formula & space group & functional & result \\
\hline
KMgCrTe3 & P21/m & r²SCAN+rVV10 & principal EFG component Vzz at the K site 0.32 ×10²¹ V/m²; ηQ(K) 0.68; K NQCC (absolute value) 0.460 MHz; highest zero-field quadrupole resonance frequency of the K nuclei 0.247 MHz; principal EFG component Vzz at the Mg site -0.91 ×10²¹ V/m²; ηQ(Mg) 0.34 \\
MgZn4In & F-43m, No. 216 & r²SCAN & principal EFG component Vzz at the Mg site 0.00 ×10²¹ V/m²; principal EFG component Vzz at the Zn site -2.29 ×10²¹ V/m²; ηQ(Zn) 0.00; Zn NQCC (absolute value) 6.77 MHz; highest zero-field quadrupole resonance frequency of the Zn nuclei 2.03 MHz; principal EFG component Vzz at the In site 0.00 ×10²¹ V/m² \\
CoRhF6 & C2, No. 5 & r²SCAN+U & principal EFG component Vzz at the Co site 8.36 ×10²¹ V/m²; ηQ(Co) 0.12; Co NQCC (absolute value) 84.9 MHz; highest zero-field quadrupole resonance frequency of the Co nuclei 18.2 MHz; principal EFG component Vzz at the Rh site -20.9 ×10²¹ V/m²; ηQ(Rh) 0.37 \\
ZrTi5Ni6 & Cmmm, No. 65 & r²SCAN & principal EFG component Vzz at the Zr site -4.70 ×10²¹ V/m²; ηQ(Zr) 0.04; Zr NQCC (absolute value) 20.0 MHz; highest zero-field quadrupole resonance frequency of the Zr nuclei 6.00 MHz \\
Y2Cu(SO4)2(TeO3)2 & P-1, No. 2 & r²SCAN & principal EFG component Vzz at the Te site -49.4 ×10²¹ V/m²; ηQ(Te) 0.18; principal EFG component Vzz at the S site -1.84 ×10²¹ V/m²; ηQ(S) 0.85; S NQCC (absolute value) 3.09 MHz; highest zero-field quadrupole resonance frequency of the S nuclei 1.72 MHz \\
MoNi2Si3 & Pmc2_1, No. 26 & r²SCAN & principal EFG component Vzz at the Mo site -2.06 ×10²¹ V/m²; ηQ(Mo) 0.53; Mo NQCC (absolute value) 1.09 MHz; highest zero-field quadrupole resonance frequency of the Mo nuclei 0.313 MHz \\
RaCrF6 & C2/m & r²SCAN+U & principal EFG component Vzz at the Ra site -8.24 ×10²¹ V/m²; ηQ(Ra) 0.45; principal EFG component Vzz at the Cr site -11.3 ×10²¹ V/m²; ηQ(Cr) 0.19; Cr NQCC (absolute value) 41.0 MHz; highest zero-field quadrupole resonance frequency of the Cr nuclei 20.6 MHz \\
La2Ag4ZnAl3 & P-4m2, No. 115 & r²SCAN & principal EFG component Vzz at the La site 5.68 ×10²¹ V/m²; ηQ(La) 0.30; La NQCC (absolute value) 28.3 MHz; highest zero-field quadrupole resonance frequency of the La nuclei 6.00 MHz; principal EFG component Vzz at the Zn site 1.30 ×10²¹ V/m²; ηQ(Zn) 0.00 \\
AgNiF2 & R-3m, No. 166 & r²SCAN+U+rVV10 & principal EFG component Vzz at the Ag site 3.75 ×10²¹ V/m²; ηQ(Ag) 0.00; principal EFG component Vzz at the Ni site 0.29 ×10²¹ V/m²; ηQ(Ni) 0.00; Ni NQCC (absolute value) 1.12 MHz; highest zero-field quadrupole resonance frequency of the Ni nuclei 0.560 MHz \\
EuSn & Cmcm & r²SCAN & principal EFG component Vzz at the Eu site -3.23 ×10²¹ V/m²; ηQ(Eu) 0.08; Eu NQCC (absolute value) 70.6 MHz; highest zero-field quadrupole resonance frequency of the Eu nuclei 21.2 MHz; principal EFG component Vzz at the Sn site -17.3 ×10²¹ V/m²; ηQ(Sn) 0.51 \\
BaMnNpO5 & C2/c, No. 15 & r²SCAN+U & principal EFG component Vzz at the Ba site 19.6 ×10²¹ V/m²; ηQ(Ba) 0.18; Ba NQCC (absolute value) 112 MHz; highest zero-field quadrupole resonance frequency of the Ba nuclei 56.1 MHz; principal EFG component Vzz at the Mn site 2.45 ×10²¹ V/m²; ηQ(Mn) 0.23 \\
Sr2RhPt3Ga4 & P-4m2, No. 115 & r²SCAN & principal EFG component Vzz at the Sr site 1.38 ×10²¹ V/m²; ηQ(Sr) 0.05; Sr NQCC (absolute value) 10.2 MHz; highest zero-field quadrupole resonance frequency of the Sr nuclei 1.70 MHz; principal EFG component Vzz at the Rh site 3.94 ×10²¹ V/m²; ηQ(Rh) 0.00 \\